DFT results

Sr5Au2O8 (I4/mmm, #139) (temperature: 300, carriers: electrons, doping: 19) was studied in r²SCAN, where its AMSET-calculated n-type mobility at room temperature along the axis with the second-highest mobility equals 28 cm²/(V s), its Fröhlich scattering fraction for electrons in the impurity-free crystal at room temperature equals 99 %, its Fröhlich scattering rate for electrons in the pristine material at room temperature equals 139.7 per ps, its electron drift mobility μ computed using AMSET at a carrier density of 10¹⁹ cm⁻³ and 300 K equals 31 cm²/(V s), its n-type electrical conductivity from AMSET at a carrier density of 10¹⁹ cm⁻³ and T = 300 K equals 50 S/cm and its maximum n-type power factor along the best axis at room temperature (AMSET) equals 6.9 μW/(cm K²).

Within r²SCAN, HfTiO4 (P-1, #2) (temperature: 300, carriers: electrons, doping: 19) is found to have an AMSET-calculated n-type mobility at room temperature along the axis with the second-highest mobility of 3 cm²/(V s), a Fröhlich scattering fraction for electrons in the impurity-free crystal at room temperature of 88 %, a Fröhlich scattering rate for electrons in the pristine material at room temperature of 86.8 per ps, an electron drift mobility μ computed using AMSET at a carrier density of 10¹⁹ cm⁻³ and 300 K of 2 cm²/(V s), an n-type electrical conductivity from AMSET at a carrier density of 10¹⁹ cm⁻³ and T = 300 K of 4 S/cm and a maximum n-type power factor along the best axis at room temperature (AMSET) of 15.0 μW/(cm K²).